1. SiO2 (amorphous, 4.1 surface OH per nm²), C atom (in a molecule with no bond to the surface; bonded to 3 H and N; one of 3 alike) of intact adsorbed NMe3, surface coverage 0.69 nm⁻²: HSE06 ΔSCF on r2SCAN+rVV10 geometries (remark: its lab check passed, but had no case like this; one small patch, and a learned potential made the glass; the surface is metastable, as it has a lower form; at best metastable, as a reacted form is lower) C 1s core-level binding energy (CLBE, from the surface's pre-adsorption vacuum level, aligned to one measured peak) 291.87 eV